DFT results

- amorphous InGaZnO4 with a low mass density of 5.53 g cm⁻³, In atom (bonded to 5 O; 3.65 Å from the defect) at interstitial H (charge -1; as H on metal; nearest metals Zn at 1.7 Å, Zn at 1.9 Å, Zn at 2.1 Å, Ga at 2.7 Å and Zn at 2.7 Å): LAK on r²SCAN geometries (remark: such values missed their lab check, which had only other elements; a learned potential made the glass; usually not the lowest form at this charge; the sign means little, as η is near 1) nuclear quadrupole interaction constant C_Q(¹¹⁵In) 222 MHz